Calculated properties

| Crystal | System | Theory | Fluorine-hafnium distance in the transition-state geometry, for the bond that forms [Å] | Niobium-oxygen distance in the transition-state geometry, for the bond that forms [Å] | Nb-F separation at the saddle point (bond broken in the reaction) [Å] | Lower bound on ν‡, the imaginary frequency at the saddle point [1/cm] |
|---|---|---|---|---|---|---|
| pristine monoclinic HfO<sub>2</sub>(-111) | ligand transfer O* + NbF5 → O-NbF4* + F*, which hands F to a top Hf atom (originally bonded to 6 O), 1.31 nm² cell | r2SCAN+rVV10 | 1.96 | 1.80 | 2.97 | 61 |